DFT results

With MACE-MPA-0 (machine-learned potential), we obtain for monoclinic Pt<sub>3</sub>NiGe<sub>2</sub>Si<sub>2</sub> (Pm, no. 6) a G<sub>Hill</sub> of 56.97 GPa, a Young's modulus E in the Hill approximation of 152.6 GPa, a Poisson's ratio from the Hill-averaged bulk and shear moduli of 0.340, an isotropic aggregate V<sub>P</sub> of 4.520 km s⁻¹, a polycrystalline shear wave velocity of 2.228 km s⁻¹ and a Debye temperature from elastic constants of 300.1 K.

With MACE-MPA-0 (machine-learned potential), we obtain for cubic PbTiNi<sub>4</sub>O<sub>8</sub> (F-43m, no. 216) (remark: not the ground state) a G<sub>Hill</sub> of 55.73 GPa, a Young's modulus E in the Hill approximation of 146.9 GPa, a C11 of 190.4 GPa, a C12 of 106.6 GPa, a C44 of 67.45 GPa and a Poisson's ratio from the Hill-averaged bulk and shear moduli of 0.318.